With MACE-MPA-0 (machine-learned potential), we obtain for V_S (q = 0) in spinel Sc₂MnS₄ (28-atom host supercell, chemical potentials taken from the elemental phases) (remark: not the ground state) an E_f of 3.56 eV.